Calculated properties

ordered Ba0.5Sr0.5Hf0.5Zr0.5O3 (space group F-43m, No. 216) was studied in LAK, where its formation energy equals -3.69 eV per atom. Hf2WNbGe8 (space group Pmmm, No. 47) was studied in PBEsol, where its formation energy equals -0.30 eV per atom. SbBiCl4I4 (space group Pmmm, No. 47) was studied in r2SCAN+rVV10 (remark: doubtful: it includes the strain energy of another functional's geometry), where its formation energy equals -0.70 eV per atom. NaLiBi2Hf4O12 (space group Pm) was studied in WC (remark: doubtful: it includes the strain energy of another functional's geometry), where its formation energy equals -2.75 eV per atom. PtFeGd (space group Imma, No. 74) was studied in PBE, where its formation energy equals -0.62 eV per atom. Within r2SCAN+D3(BJ)-ATM, NbBiBa2O6 (space group P4/mmm, No. 123) is found to have a formation energy of -2.59 eV per atom. Within MS2, NbFeTe4 (space group Pm, No. 6) (remark: doubtful: it includes the strain energy of another functional's geometry) is found to have a formation energy of -0.29 eV per atom. Ti2Si3C5 (space group P3m1) was studied in LDA (remark: doubtful: it includes the strain energy of another functional's geometry), where its formation energy equals -0.16 eV per atom.